With HSE06 on r2SCAN geometries, we obtain for an O atom (bonded to 2 In, 1 Ga and 1 Zn; 2.85 Å from the defect) at interstitial H (charge +1; as a hydroxyl; nearest metals Zn at 2.2 Å, Ga at 2.4 Å, In at 2.7 Å, Ga at 2.8 Å and In at 2.9 Å) in amorphous InGaZnO4 (remark: such values missed their lab check; a learned potential made the glass) a NQCC C_Q for ¹⁷O of -1.67 MHz.
Calculations on Pt3Tl2 (space group P6_3/mmc) (after r2SCAN structural relaxation) with r2SCAN+SOC yield an areal ballistic conductance for transport normal to the (0001) plane of 0.0632 ×10¹⁵ S/m², an areal ballistic conductance for transport normal to the (10-10) plane of 0.0676 ×10¹⁵ S/m², an areal ballistic conductance for transport normal to the (11-20) plane of 0.0694 ×10¹⁵ S/m² and an areal ballistic conductance for transport normal to the (10-11) plane of 0.0731 ×10¹⁵ S/m².
Calculations on the reaction O-H* + Ti(OiPr)4 → O-Ti(OiPr)3* + iPrOH (first ligand exchange) on amorphous Ta2O5 surface bearing 4.7 OH groups per nm² (periodic surface cell, 1.27 nm²) with r2SCAN+rVV10 (remark: one patch of a glass that a learned potential made) yield a TS distance between the H and O atoms that become bonded of 1.24 angstrom, a TS distance between the Ti and O atoms that become bonded of 2.09 angstrom, a TS bond length of the O–H bond that is cleaved of 1.18 angstrom, a TS bond length of the Ti–O bond that is cleaved of 1.97 angstrom and a lower bound on the TS imaginary frequency of 976 cm⁻¹.
With rev-vdW-DF2 on r2SCAN+rVV10 geometries, we obtain for one He atom in amorphous Si40C44H60 (SiC:H, [H] = 42 at.%) (lowest-energy site in one cell, centered 2.42 Å from the nearest atom of the pristine glass, shortest contact He–H 2.44 Å) (remark: not checked against measurements; the glass is a bond-switching model) a gas insertion energy E_ins (w.r.t. the free gas, negative for binding) of -0.02 eV.
Calculations on the gas-phase reaction [MoI5]2 → 2 MoI5 with PBE0-D3(BJ) (remark: not checked against measurements; a ground state's spin is unsure) yield a reaction enthalpy for dissociation at 298 K of 67.9 kJ/mol and a reaction entropy at 298 K and 1 bar of 199 J/(mol K).
With r2SCAN on HSE06 geometries, we obtain for the V_O–V_Si pair in α-quartz SiO2 (charge -1, spin 1/2, about C1 symmetry, nucleus: Si with 4 O at 1.60 to 1.65 Å, 3.74 Å from the atom with the most spin) (remark: the isotropic part lacks core polarization) a ²⁹Si isotropic hyperfine coupling constant of 9.87 MHz and a silicon-29 dipolar hyperfine coupling constant (A∥ − A_iso)/2 of -3.28 MHz.
Calculations on the aqueous conversion of [Zn(HO2)(H2O)5]⁺ (octahedral, singlet, ligand bound by 1 O, protonated at O) to [Zn(H2O2)(OH)(H2O)4]⁺ (octahedral, singlet, ligand bound by 1 OH, protonated at O and coordinated O) (balanced by liquid water; ligand, in any protonation state: peroxide) with PBE0-D3(BJ)/SMD//B3LYP-D4 with no outer waters (remark: not checked against measurements) yield a standard Gibbs energy difference (products − reactants) at 25 °C of -0.8 kJ/mol.
Calculations on wurtzite AlN co-doped with Ca (8.33% of cation sites) and Zr (8.33% of cation sites) (zero pressure, one Al40Ca4Zr4N48 SQS) with GGA-PBEsol (remark: not checked against measurements) yield an a lattice parameter of 3.213 angstrom and a unit-cell dimension along the c axis of 5.047 angstrom.
Calculations on the surface reaction CH3N(CH)CHCN(CH3)CH3* + O* ⟶ CH3N(CH)CHCN(CH2)CH3* + OH* on the Co(0001) slab with harmonic transition-state theory on r2SCAN+rVV10//rev-vdW-DF2 (remark: the same calculation in rev-vdW-DF2 missed its lab check on barriers; its magnetic state may differ from rev-vdW-DF2's) yield a log10 of the forward reaction rate per site in s⁻¹ at unit coverages and 200 °C of 1.6, a log10 of the forward reaction rate per site in s⁻¹ at unit coverages and 300 °C of 3.6, a log10 of the forward reaction rate per site in s⁻¹ at unit coverages and 400 °C of 5.0 and a log10 k_b (s⁻¹ per site, unit coverages) at 300 °C of 2.9.
Calculations on rutile TiO2 with 2 Er_Ti and 1 V_O per 8-f.u. cell (stress-free orthorhombic cell (Imm2), most stable ordering examined, axes of the rutile prototype with a ≤ b) with LDA (remark: not checked against measurements) yield a unit cell parameter a of 4.682 angstrom, a b-axis lattice constant of 4.682 angstrom, a length of lattice vector c of 3.093 angstrom, a cell volume per formula unit of 33.76 Å3 and a maximum angular distortion of the unit cell from 90° of 5.3 deg.
Calculations on an isolated neutral Co–Cs atom pair (b = 0 trajectory on the lowest electronic state found, as a function of relative translational energy) with scalar-relativistic r2SCAN (remark: not checked against measurements) yield a classical turning point at 300 eV of 0.864 angstrom, a classical turning point at 1000 eV of 0.628 angstrom and a classical turning point at 3000 eV of 0.4517 angstrom.
Calculations on scission of surface-bound CH2OH into surface-bound CH2 and OH on the N/Ti termination of TiN(100) with harmonic transition-state theory on rev-vdW-DF2 (remark: this method missed its lab check on barriers) yield a log₁₀ of the forward rate constant k_f (s⁻¹) at 200 °C of 5.9, a log₁₀ of the forward rate constant k_f (s⁻¹) at 300 °C of 7.3, a log₁₀ of the forward rate constant k_f (s⁻¹) at 400 °C of 8.2 and a log10 k_b (s⁻¹ per site, unit coverages) at 300 °C of 3.8.